{"compound": "AtK₃O", "space_group": "Pm3̄m, cubic", "method": "r2SCAN+rVV10", "V_zz(K) [×10²¹ V/m²]": -8.36, "EFG asymmetry parameter η at the K site": 0.00, "absolute value of the nuclear quadrupole coupling constant of potassium [MHz]": 12.2, "highest NQR transition frequency for K [MHz]": 6.09, "V_zz(O) [×10²¹ V/m²]": 0.00, "V_zz(At) [×10²¹ V/m²]": 0.00}
{"compound": "GaInPb₂S₅", "space_group": "Cmc2₁, orthorhombic", "method": "DFT (r2SCAN)", "V_zz(In) [×10²¹ V/m²]": 2.69, "EFG asymmetry parameter η at the In site": 0.80, "absolute value of the nuclear quadrupole coupling constant of indium [MHz]": 50.1, "highest NQR transition frequency for In [MHz]": 7.91, "V_zz(Ga) [×10²¹ V/m²]": -4.42, "EFG asymmetry parameter η at the Ga site": 0.36}